We ran rev-vdW-DF2 on the reaction Rh(acac)(cod)* + O* → Rh(cyclo[CCH2CH2CHCHCH2CH2CH])(acac)* + OH* on Rh(211) (acac: acetylacetonate, cod: 1,5-cyclooctadiene) (remark: this method missed its lab check) and found that its activation energy E_a (reference: reactants adsorbed separately) is 1.04 eV.
When a surface Si atom (bonded to H and 2 Si, and to Co of the adsorbate; 0.3 Å above the adsorbate-free surface's top heavy atom) beside the adsorbed product of the step Si-H* + CoCp2 → Si-Co(C5H5)* + CpH on Si(100)-(2×1), with one H on each dimer atom (coverage 0.85 per nm²) is calculated with r2SCAN ΔSCF on r2SCAN+rVV10 geometries (remark: its lab check passed, but had no case like this; the product may have lower forms), the Si 2p3/2 BE (vs. E_vac of the adsorbate-free surface, one-point calibration to experiment) is 104.10 eV, the Si 2p3/2 core-level shift with respect to the substrate line is 0.25 eV, the ΔBE_initial(Si 2p3/2) vs. substrate peak is 0.09 eV and the ΔBE_final(Si 2p3/2) vs. substrate peak is 0.16 eV.